## PbSnSe2 [P-1], selenium-site phosphorus (next to 2 Pb and 4 Sn), substitution level 1/12
MS-B86bl results
computed energy gap between occupied and unoccupied states: 0.000 eV